compound & symmetry & system & functional & remark & result \\
\hline
rhombohedral AgAl & R-3m & under biaxial strain of +2.4% in the (0001) plane & EAM (force field) & doubtful: it relaxed to a cell whose proportions differ from the given one's by over 8% & volume 17 Å³/atom \\
trigonal Fe$_{3}$Ni$_{2}$Rh & P3m1 & - & PET-OMat-S (machine-learned potential) & - & elastic constant C44 46.91 GPa \\
cubic GePb$_{2}$ & Fm-3m & - & DFT-LDA & - & lowest optical phonon at the zone centre (negative if imaginary) 73.38 cm⁻¹ \\
CsCl-type CoSi & Pm-3m & +3.6% biaxial strain in the (111) plane & r2SCAN meta-GGA & - & lowest optical phonon at the zone centre (negative if imaginary) 211.1 cm⁻¹ \\
rhombohedral GaIn$_{3}$O$_{6}$ & R3 & under biaxial strain of +0.75% in the (0001) plane & DFT (PBEsol) & doubtful & hole mass (harmonic mean over directions) 3.046 m_e \\
rhombohedral AgF$_{2}$Li & R-3m & - & DFT (PBEsol) & - & volume 11 Å³/atom \\
monoclinic GeO$_{8}$Si$_{3}$ & P2/m & - & DFT (PBE) & - & hole mass (harmonic mean over directions) 1.318 m_e; shear modulus (Hill average) 176.0 GPa; Young's modulus (Hill average) 428.1 GPa; Poisson's ratio (Hill average) 0.216; longitudinal speed of sound in a polycrystal 10.21 km/s \\
Mg4As2O9 & P-3 & at 4 GPa & DFT (PBE) & - & volume 10 Å³/atom \\
Sb$_{2}$Te$_{3}$ (antimony telluride) & - & sheet & r2SCAN meta-GGA & - & electron affinity 4.3 eV \\
cubic CdGa$_{4}$O$_{8}$Zn & F-43m & pressure: 2.5 GPa & HSE06@PBE & - & calculated smallest direct gap 3.696 eV \\
monoclinic AgAl$_{3}$Cu & Cm & - & PET-OMAD-S (machine-learned potential) & - & volume 15 Å³/atom \\
BiSbSe3 & - & sheet & HSE06@PBE & - & calculated band gap 1.1 eV \\
trigonal Ge$_{7}$Sn$_{5}$ & P3 & - & DFT (PBE) & - & density of states within about 0.4 eV of the Fermi level 0.121 states/eV per atom \\
tetragonal CdMn$_{5}$Te & P4/mmm & - & WC & - & net magnetic moment 0.0 μB/atom \\
rhombohedral MgO$_{2}$Zn & R-3m & - & rigid-ion Morse (force field) & - & bulk modulus 179 GPa \\
rhombohedral BInPSb & R3m & - & PET-OMat-S (machine-learned potential) & without LO-TO splitting & highest zone-center phonon frequency 663 cm-1 \\